Simulation summary

| compound | system | theory | d(Ge–Si) at the TS (bond formed) [Å] | d(H–Si) at the TS (bond formed) [Å] | transition-state interatomic distance of the Ge–H bond broken in the reaction [Å] | lower bound on the imaginary frequency of the transition state [cm-1] |
|---|---|---|---|---|---|---|
| otherwise H-terminated Si(001)-(2×1) with nonrebonded SB steps | reaction Ge2H6(g) → Ge2H5* + H* (dissociative adsorption) at two neighbouring atoms of a step's edge (bare Si and bare Si), 4.73 nm² cell | r²SCAN+rVV10 | 3.38 | 1.67 | 1.76 | 60 |